Computed values

DFT (PBEsol) run on La6Zn4AlSi in I4/mmm finished: theoretical energy band gap = 0.00 eV
HSEsol run on TmBi2O4I in No. 123 (remark: doubtful) finished: theoretical energy band gap = 2.25 eV
DFT (r2SCAN) run on Cs2Cu2Cl2IBr in Amm2 finished: theoretical energy band gap = 2.12 eV
HSE06+D3(BJ) run on Tl4BiSb3 in No. 139 finished: theoretical energy band gap = 0.00 eV